Simulation summary

When a vacancy of In in bixbyite In2O3 (space group Ia-3) (charge +2, spin 3/2, on the In site with 6 O at a mean 2.19 Å, about C2 symmetry) is calculated with r²SCAN on HSE06 geometries (remark: a lower, rearranged state exists; the state is in doubt; the ground state is unsure), the net spin on all the In atoms is -0.05 electrons and the net spin on all the O atoms is 3.05 electrons.